We ran harmonic transition-state theory on r2SCAN+rVV10//rev-vdW-DF2 on the reaction CH3NCH2* → CH3N* + CH2* on Co/Si-terminated CoSi2(110) (remark: the same calculation in rev-vdW-DF2 missed its lab check on barriers) and found that its log10 k_fwd (s⁻¹) at 200 °C is 5.8, its log10 k_fwd (s⁻¹) at 300 °C is 7.1, its log10 k_fwd (s⁻¹) at 400 °C is 8.0, its log10 of the reverse reaction rate per site in s⁻¹ at unit coverages and 300 °C is -1.8 and its log10 γ at 300 °C, γ = reaction probability per gas-surface collision is 0.0.
When an O atom (bonded to 2 In and 1 Ga; to 3 In and 1 Ga without the defect; 2.14 Å from the defect) at an O vacancy (charge +2; the missing O was bonded to 2 In and 1 Ga; nearest metals Ga at 2.1 Å, In at 2.3 Å, In at 2.4 Å, In at 3.4 Å and In at 3.6 Å) in amorphous ternary oxide containing indium and gallium in a mole ratio of 2 to 1 is calculated with HSE06 on r2SCAN geometries (remark: such values missed their lab check; a learned potential made the glass), the NQCC C_Q for ¹⁷O is 4.17 MHz.
When Mn dissolved interstitially in amorphous silicon nitride SiN:H with 20% H (in charge state +1, EF = (E_VBM + E_CBM)/2, averaged over the most favourable site per cell) is calculated with r2SCAN meta-GGA (remark: not checked against measurements; the glass is a bond-switching model; charge or spin leaves the guest in some cells; the guest binds to a flaw of the glass in some cells), the solution energy referenced to bulk Mn is 1.34 eV and the solution energy relative to a free manganese atom is -1.88 eV.
We ran r2SCAN-D4/SMD//B3LYP-D4 on the aqueous cleavage of the Ga-O bond of Ga(OH)2(H2O)-OIn(OH)2(H2O) (a cluster model of an oxide of In, Ga, Zn or Sn, such as IGZO or ITO) by F⁻ (3 further explicit waters, etchant at 1 mol/L, a path on which the metal first binds the new group) (remark: this method missed its lab check; the metal has fewer neighbors than in many solids, so may react far more easily than its film; the metal may hold too few waters; ωB97M-V's barriers on metals are below measured ones; forms with a further bridge, which can be much lower, were left out) and found that its Gibbs free energy barrier at 25 °C (largest rise from the reactants or any preceding minimum) is 27.4 kJ/mol and its lg(k/s⁻¹) per bond from Eyring theory at 25 °C and c(etchant) = 1 mol/L is 8.0.
When the B_C–H_i complex in cubic C (Fd-3m) (N↑ − N↓ equivalent to 1 μB at q = -1 and 0 μB at q = -2) is calculated with r2SCAN meta-GGA (remark: the pair isn't bound at some charges; one charge would lose its carrier to a band; such values missed their lab check), the lattice relaxation energy in charge state -1, starting from the relaxed structure of charge state -2 is 0.13 eV, the dimensionless Huang–Rhys coupling constant S for the defect relaxing in charge state -1 from its charge -2 geometry is 1.1, the ħω_eff, charge state q = -1, along the -1/-2 configuration coordinate is 118 meV, the lattice relaxation energy in charge state -2, starting from the relaxed structure of charge state -1 is 0.14 eV, the dimensionless Huang–Rhys coupling constant S for the defect relaxing in charge state -2 from its charge -1 geometry is 1.2 and the ħω_eff, charge state q = -2, along the -1/-2 configuration coordinate is 114 meV.
We ran PBEsol ΔSCF on r2SCAN+rVV10 geometries on a C atom (in C2H6OSSb; bonded to 3 H and C) of the adsorbed product of the step O-Sb(OEt)2* + H2S → O-Sb(OEt)(SH)* + EtOH (earlier: Sb(OEt)3 binds at O-H and loses OEt as EtOH) on α-cristobalite SiO2(101) with 4.9 single silanols per nm² (coverage 0.61 per nm²) (remark: not checked against measurements; the product may have lower forms; less sure, as electrons probably drifted into a level that the hole pulls down) and found that its core-level C 1s binding-energy shift (relative to C bonded to 3 H and C in gaseous Sb(OEt)3) is -0.15 eV.
When an In atom (bonded to 5 O at 2.07 to 2.26 Å) in amorphous In-Zn oxide (In:Zn = 2:1) (defect-free, quenched sample 4) is calculated with HSE06 on r2SCAN geometries (remark: such values missed their lab check, which had only other elements; a learned potential made the glass; the sign means little, as η is near 1), the quadrupole coupling constant C_Q of ¹¹⁵In is 248 MHz.
We ran a mean-field microkinetic model on RPBE//rev-vdW-DF2 (worse than guessing on published processes) on thermal ALD of CoAl on Al/Co-terminated CoAl(110) from Co(acac)3, then AlH(CH3)2 (doses: 10 Pa for 2 s then 100 Pa for 10 s, with 5 s purges, acac: acetylacetonate) (remark: this model missed its lab check; the model has no sink for the precursor's carbon, so any that stays limits growth; no growth of CoAl, with solid C favoured; that may be false, as this functional puts deposition too far uphill) and found that its net growth per cycle (GPC) of Al at 400 °C is 0.026 atoms/nm² and its net growth per cycle (GPC) of Co at 400 °C is 0.00 atoms/nm².
When the reaction Ti(N(CH3)2)2Cl2(g) + 4 SiH3N(CH3)2(g) → TiSi2(s) + 6 CH3NCH2(g) + 2 SiH3Cl(g) + 6 H2(g) is calculated with rev-vdW-DF2 (remark: this method missed its lab check, putting depositions too far uphill), the ΔE_rxn (electronic) is 8.52 eV, the free energy of reaction, ΔGr, at 200 °C and a partial pressure of 1 bar for each gas is 1.79 eV, the free energy of reaction, ΔGr, at 300 °C and a partial pressure of 1 bar for each gas is 0.64 eV and the free energy of reaction, ΔGr, at 400 °C and a partial pressure of 1 bar for each gas is -0.52 eV.
When the Hf_Zr–Y_Zr complex in m-ZrO2 (charge +1, spin 1, about C1 symmetry, nucleus: O with 3 Zr at 2.09 to 2.40 Å and 1 O at 2.26 Å, 2.68 Å from the atom with the most spin) is calculated with HSE06 hybrid DFT, the spin-up minus spin-down p occupation in the atom's PAW sphere is 0.452 electrons.
We ran LDA on r2SCAN+rVV10 geometries on a polar o-phase (Pca21) Hf0.5Zr0.5O2 (001) film with 6 layers of metal ions and vacuum on both sides (c as polar axis, alternating Hf and Zr planes, 1×2 cell, positive face terminated by 2 OH⁻ and negative face by 2 H⁺, 2 Lu for Hf with 1 O vacancy per cell of 53 Å², dopants in the outermost cation layer on the negative side) (remark: not checked against measurements; sensitive to the arrangement of H) and found that its dopant-induced shift in the vacuum-level step ΔE_vac (P+ surface minus P− surface) is 0.02 eV.
We ran r2SCAN ΔSCF on HSE06 geometries on an O atom (bonded to 3 Al at 1.78 to 1.81 Å; 2.6 Å from the defect's centre; 5.3 Å into the amorphous Al2O3 from the other interface) at an O vacancy with added N (charge -1; 5.4 Å into the amorphous Al2O3 from the interface) in a stack of amorphous Al2O3/amorphous InGa3Zn2O8 heterostructure (remark: atoms' shifts narrowly missed their lab check; one small model of the interface; includes a wider rearrangement of the stack) and found that its O 1s chemical shift relative to the same atom in the absence of the defect is -0.35 eV.
We ran GGA-PBEsol on tetragonal In (I4/mmm) (bct structure, shear on the (011) plane in the [100] direction, remaining stresses relaxed to zero) (remark: not checked against measurements; in r2SCAN the structure is unstable, or nearly so, even before it's strained; so low a stress is rough, and there may be a later peak; the functionals may not fail in the same way; earlier instabilities weren't tested; the crystal gives way abruptly) and found that its critical engineering shear strain at the stress peak is 3.5 %.
We ran RPBE on Sn migration by the vacancy mechanism in rock-salt ZrN (Fm-3m) (path: the lowest for long-range travel, on Zr's site, paired with a vacancy of Zr) (remark: a rival form or path lies close; not checked against measurements) and found that its ΔVm (> 0 if the migration barrier rises under compression) is 11.1 Å3, its dE_m/dε for in-plane biaxial strain, (001) plane (ε > 0 in tension, min. over orientations) is -291 meV/%, its rate of change of the diffusion barrier with equibiaxial tensile strain in the (001) plane, highest value over orientations is -240 meV/%, its smallest signed change in migration barrier per unit tensile strain over all orientations, uniaxial stress along [100] is -120 meV/% and its highest change in migration barrier per unit tensile strain over all orientations, uniaxial stress along [100] is -78 meV/%.
We ran r2SCAN+rVV10 on OH/H-terminated GaN(10-10) (OH on every top Ga, H on every top N) with 1.0 OH nm⁻² exchanged for Br (0.99 nm² supercell) and found that its average Bader charge, before surface modification, on surface Ga atoms that receive 1 added Br is 1.75 e, its mean Bader charge of surface Ga bonded to 1 added Br, after modification is 1.62 e, its ⟨d(Ga–N)⟩ of the intact back bonds before modification for surface Ga bonded to 1 of the added Br atoms is 1.946 angstrom and its mean Ga–N back-bond length after modification, intact back bonds of surface Ga bonded to 1 added Br is 1.938 angstrom.
When a C atom (bonded to 3 H and O; C-O 1.44 Å) of intact adsorbed SiPh(OMe)3 on a-Al2O3 with OH coverage of 7.2 nm⁻² (adsorbate coverage of 0.45 per nm²) is calculated with r2SCAN ΔSCF on r2SCAN+rVV10 geometries (remark: its lab check passed, but had no case like this; one small patch, and a learned potential made the glass; the surface is metastable, as it has a lower form), the C 1s BE (vs. E_vac of the adsorbate-free surface, one-point calibration to experiment) is 291.99 eV.
When substitutional Sn at the Si site 5.4 Å below the Sc-terminated ScSi(010) surface (unit-cell axes c < a < b) is calculated with BEEF-vdW on rescaled rev-vdW-DF2 geometries (remark: the same calculation in rev-vdW-DF2 missed its lab check on pure metals; run without spin, though it may be magnetic), the E_f(Sn_Si) with μ_Sn from solid α-Sn and μ_Si from solid Si is 1.18 eV.
When 2H-stacked WSe2 (P63/mmc) in which chlorine substitutes for 2.08% of the selenium atoms (impurity density 6.7×10²⁰ cm⁻³) (bulk layered compound, periodic impurities in the neutral charge state, lattice vectors from r2SCAN+rVV10 before doping, SOC off) is calculated with LAK on r2SCAN+rVV10 geometries (remark: the same calculation in HSE06 missed its lab check), the computed Δ(EC − EV) on doping for the host-like band edges is -0.033 eV.
We ran r2SCAN meta-GGA on a Ga atom (bonded to 4 O; 3.86 Å from the defect) at an O vacancy (charge 0; the missing O was bonded to 2 Ga and 1 Zn; nearest metals Ga at 1.5 Å, Ga at 1.5 Å, Zn at 2.3 Å, Ga at 2.9 Å and Ga at 3.3 Å) in amorphous Ga-Zn oxide (Ga:Zn = 2:1) (remark: not checked against measurements; a learned potential made the glass; with the core hole its sign may differ) and found that its ΔEB(Ga 1s, initial state) with respect to the pristine-film Ga average is -0.09 eV and its initial-state gallium 1s core-electron binding energy minus that of the same atom without the defect is 0.07 eV.
When substoichiometric antipolar Pbca ZrO2 missing 1.56% of its oxygen atoms, with the vacancies uncompensated (coherent with the polar phase's (111) plane at +2% biaxial strain, in its own energetically preferred orientation, Zr32O63 simulation cell) is calculated with DFT-LDA (remark: not checked against measurements), the computed bandgap (counting any defect levels) is 1.09 eV.
When W on Si's site in Mo3Si (Pm-3n) (rich limits set by the pure elements or spontaneous vacancies, ignoring other compounds) is calculated with r2SCAN meta-GGA (remark: not checked against measurements), the solution energy of W under Mo-rich conditions, relative to bulk W is 1.07 eV and the solution energy of W under Si-rich conditions, relative to bulk W is 2.39 eV.
We ran GGA-PBEsol on the Ge_B–V_B complex in zinc-blende BAs (at the global minimum of its migration energy profile) (remark: not checked against measurements) and found that its lowest principal value of the defect elastic dipole, q = -2, Fermi energy at the valence-band maximum (expansion positive) is 8.5 eV, its middle eigenvalue of the elastic dipole tensor, charge state -2, EF at the valence band maximum (positive for lattice expansion) is 11.0 eV and its largest principal elastic dipole component, q = -2, Fermi level referenced to and set at the VBM (positive sign for lattice dilation) is 12.0 eV.
We ran r2SCAN on HSE06 geometries on the Sn_Si–Ni_i complex in Si (charge +1, spin 1/2, about Cs symmetry, nucleus: Si with 4 Si at 2.34 to 2.37 Å, 4.46 Å from the atom with the most spin, mean of 2 alike) (remark: sensitive to the k-mesh) and found that its spin density integrated over the atom's Voronoi cell is 0.015 electrons.
When CH3C(CH3)CH3* dissociation to CH3C(CH2)CH3* + H* over Si-precovered, Si-terminated tetragonal WSi2(112) (14.5 adatoms/nm²) (supercell area of 1.24 nm²) is calculated with RPBE//rev-vdW-DF2 (remark: not checked against measurements; the surface itself rearranges; the layer rearranges into a lower form than its reference; an adsorbed state may be short-lived; the search may have missed a lower arrangement of the layer), the reaction energy at infinite separation of the adsorbed species is -0.30 eV.